{"compound": "ordered Ta₀.₇₅Nb₀.₂₅CoGe", "space_group": "P4̄3m, #215", "system": "+0.5% uniaxial strain along [110]", "method": "GGA-PBEsol", "mean atomic volume [Å^3/atom]": 15.0}
{"compound": "ordered In₀.₆Ga₀.₄P₀.₄As₀.₆", "space_group": "R3m, #160", "method": "MACE-MPA-0 (machine-learned potential)", "mean atomic volume [Å^3/atom]": 26.2}